1. Bi2Sb2TeSe5 [Pm]: LDA (remark: doubtful: it includes the strain energy of another functional's geometry) E_mix (ref. BiSbTe₃ and BiSbSe₃, both R3m) -6.306 meV/atom
2. rhombohedral Bi1 Sb1 Se2 Te1 [R3m]: PBE0+D3(BJ)-ATM (remark: doubtful: it includes the strain energy of another functional's geometry) E_mix (ref. BiSbTe₃ and BiSbSe₃, both R3m) -22.45 meV/atom